Calculations on P migration by the interstitial mechanism in RuO2 [P42/mnm] with DFT (r2SCAN) (remark: not checked against measurements; run without spin, though r2SCAN would give the crystal moments; a lower path may have been missed) yield a migration barrier for diffusion in three dimensions (without zero-point energy) of 1.78 eV and a migration barrier for diffusion in three dimensions (with zero-point energy) of 1.74 eV.
With HSE06-D3(BJ)//r2SCAN+rVV10, we obtain for the reaction SiH3* → SiH2* + H* (decomposition of an adsorbed fragment; the group's H moves to a surface Ge atom that is two bonds from its site, and its Si atom bonds to a surface Ge atom that is two bonds from its site) at the two atoms of one dimer (Ge-SiH3 and Ge-H) on otherwise clean Ge(001)-2×1 with in-plane strain ε∥ = −1.5% (2.48 nm² supercell) (remark: not checked against measurements; a state with two lone dangling bonds may have a lower, spin-polarized form) a reaction energy of 0.19 eV.